First-principles data

Aluminum-site iron (11-fold site) in delta-Al₃Ni₂ (site fraction 1/18) was studied in r²SCAN, where its density of states N(E) averaged over approximately EF ± 0.4 eV equals 0.315 states/eV per atom, its spin polarization near the Fermi level equals -5.08 %, its net spin magnetic moment per cell equals 3.862 Bohr magnetons and its maximum local spin moment equals 3.224 Bohr magnetons. A (110) film of ThIrBi (≈7 Å thick, Th → La substitution at the outermost Th sites) was studied in mBEEF, where its density of states N(E) averaged over approximately EF ± 0.2 eV equals 0.807 states/eV per atom.